formula; space group; system; functional; remark; result; observed
ScHfP2; No. 166; -; DFT (PBEsol); -; "direction-averaged resistivity scaling figure of merit (ρ0λ) 12.50 10⁻¹⁶ Ω m²; in-plane ρλ product 12.08 10⁻¹⁶ Ω m²; product of resistivity and electron mean free path along the c direction 13.44 10⁻¹⁶ Ω m²; Poisson's ratio (Hill) 0.239; polycrystalline longitudinal sound velocity 5.904 km s⁻¹; polycrystalline transverse sound velocity 3.458 km s⁻¹"; -
Ba2CuS3; No. 71; -; r²SCAN+SOC; -; DOS within ~0.2 eV of EF 0.113 states/eV per atom; -
Al3P2As; I-4m2; -; DFT (PBEsol); -; average volume per atom 21.2 Å3/atom; -
In4AlGaP2As4; Cm; +1.5% biaxial strain in the (001) plane, other dimensions held; DFT (r2SCAN); -; lowest optical-branch frequency at the BZ center (negative for an imaginary mode) 48.47 cm^-1; -
MgCdSc8Zr2; No. 139; -; DFT (r2SCAN); -; formation energy per atom -0.04 eV/atom; -
BaSiO3; R-3m; -1.5% uniaxial strain along [1-100]; r²SCAN+D4; -; "lowest optical-branch frequency at the BZ center (negative for an imaginary mode) 113.8 cm^-1; one-third of the trace of the high-frequency dielectric tensor 3.673; long-wavelength index of refraction (isotropic average) 1.917"; unstrained BaSiO3 (P212121): refractive index 1.67
Li4Co; No. 87; -; PBEsol+DMFT; -; "highest long-lived on-site d-electron moment in the paramagnetic (PM) phase 1.314 μB; maximum short-time (τ = 0) d-shell moment 1.672 μB; quasiparticle mass enhancement 1/Z 4.491"; -
CoTeO; No. 129; -; DFT (r2SCAN); doubtful; highest phonon frequency at q = 0 for the cell used in the calculation 501.1 cm^-1; -
orthorhombic perovskite MgGeO3; -; -; DFT (r2SCAN); -; average electron effective mass 0.40 m_e; -
Ag2SbGaO4; P-3m1; -; DFT (PBEsol); without LO-TO splitting; top zone-centre optical mode 632 cm^-1; -
ordered Rb2S0.5Se0.5; No. 123; biaxially strained by -1% in the (001) plane; WC; -; lowest optical-branch frequency at the BZ center (negative for an imaginary mode) 48.65 cm^-1; -
Ba2Sc2O5; No. 12; -; revM06; -; calculated lowest direct bandgap 7.127 eV; -
MgZn4SeTe4; Imm2; -; DFT (r2SCAN); without LO-TO splitting; top zone-centre optical mode 305 cm^-1; -
Cd2HgMgSe4; Pmm2; on the lattice of Cd2HgMgS4; GW (G₀W₀@PBEsol); -; calculated lowest direct bandgap 1.524 eV; -
SiGe2P4; Fd-3m; -; DFT (PBEsol); -; formation energy per atom 0.17 eV/atom; -
CaHOBr; P63mc; -; vdW-DF2; -; average volume per atom 18.5 Å3/atom; -
TaIrPtNi; No. 47; -; MACE-MPA-0 (machine-learned potential); without LO-TO splitting; top zone-centre optical mode 201 cm^-1; -
Au3NbSeTe3; R3m; -; r²SCAN0; -; calculated band gap Eg 2.39 eV; -
Ca2ThS4; No. 65; -4.5% uniaxial strain parallel to [001]; DFT (r2SCAN); -; "total energy per atom referenced to zero strain 16.90 meV atom⁻¹; uniaxial normal stress (compression negative) -4.373 GPa"; -
WMo2S5Te; No. 156; biaxially strained by +1% in the (0001) plane; HISS+SOC; -; calculated band gap Eg 0.00 eV; -
SrMg2Sb2; No. 164; -; DFT (PBEsol); -; "directionally averaged lattice thermal conductivity κL at 300 K 6.680 W/m-K; κph(300 K) perpendicular to the c axis 6.730 W/m-K; c-axis κ_lat at 300 K 6.581 W/m-K; direction-averaged lattice contribution to the thermal conductivity at 300 K with every element isotopically pure 6.787 W/m-K"; -
HfTiCu; P4/mmm; -; hybrid DFT (HSE06); doubtful: the average over energy may be far from the value at the Fermi level itself, and can even change the other way; DOS within ~0.2 eV of EF 0.371 states/eV per atom; -
LiScAlBiO6; No. 146; -; SOGGA; -; "one-third of the trace of the high-frequency dielectric tensor 5.188; long-wavelength index of refraction (isotropic average) 2.278"; -
Mn3AuN; No. 115; -; MACE-MPA-0 (machine-learned potential); doubtful; "shear modulus (VRH average) 71.75 GPa; E_Hill 180.9 GPa; highest phonon frequency at q = 0 for the cell used in the calculation 553.1 cm^-1; Poisson's ratio (Hill) 0.260; polycrystalline longitudinal sound velocity 4.718 km s⁻¹; polycrystalline transverse sound velocity 2.686 km s⁻¹"; -